crystal, symmetry, system, functional, result
niobium trialuminide, I4/mmm, "D0₂₂, (010)[100] shear, other stress components relaxed", DFT (r2SCAN), strain perpendicular to the slip plane at a shear strain of 21% 5.4 %; strain perpendicular to the slip plane at a shear strain of 24.5% 7.3 %; strain perpendicular to the slip plane at a shear strain of 26.3% 8.6 %; strain perpendicular to the slip plane at a shear strain of 28% 9.7 %; strain perpendicular to the slip plane at a shear strain of 29.8% 11.2 %; strain perpendicular to the slip plane at a shear strain of 31.5% 12.7 %
MgAl2O4, Fd-3m, "spinel structure, in shear on (111) along [1-10], other stresses relaxed", DFT (r2SCAN), strain perpendicular to the slip plane at a shear strain of 1.4% 0.0 %; strain perpendicular to the slip plane at a shear strain of 3.5% 0.0 %; strain perpendicular to the slip plane at a shear strain of 7% 0.0 %; strain perpendicular to the slip plane at a shear strain of 10.5% 0.0 %; strain perpendicular to the slip plane at a shear strain of 14% 0.0 %; strain perpendicular to the slip plane at a shear strain of 17.5% -0.1 %
vanadium disilicide, P6222, "C40 phase, pure shear stress on the (11-21) plane in the [-12-1-3] direction", DFT (r2SCAN), strain perpendicular to the slip plane at a shear strain of 21% 3.0 %; strain perpendicular to the slip plane at a shear strain of 22.8% 3.5 %; strain perpendicular to the slip plane at a shear strain of 24.5% 4.2 %